First-principles data

Cs4RbI5 in I4/mmm
functional: r²SCAN+rVV10
electrons per atom (filled shells, Cs 5p): 6.0
band centre from the valence band top (filled shells, Cs 5p): -6.81 eV
electrons per atom (filled shells, Rb 4p): 6.0
band centre from the valence band top (filled shells, Rb 4p): -9.51 eV
electrons per atom (filled shells, I 5p): 5.8
band centre from the valence band top (filled shells, I 5p): -0.35 eV